{"formula": "InGaZnO4 quenched into the amorphous state at 3 K ps⁻¹", "case": "H atom (of a hydroxyl; nearest O at 0.975 and 1.89 Å; its O has In at 2.18 Å (which has 5 O), In at 2.26 Å (4 O)) at interstitial H (charge -1; as a hydroxyl; nearest metals Ga at 2.4 Å, In at 2.5 Å, Zn at 2.6 Å, In at 2.6 Å and Ga at 3.5 Å)", "xc": "HSE06 on r²SCAN geometries", "remark": "such values missed their lab check, which had only other elements; a learned potential made the glass; metals trap two of the electrons, and in HSE06 such forms are almost never as stable as charge +1; includes a lasting rearrangement of the glass", "electric quadrupole coupling constant C_Q of the ²H nucleus [MHz]": 0.262, "EFG asymmetry parameter η": 0.09}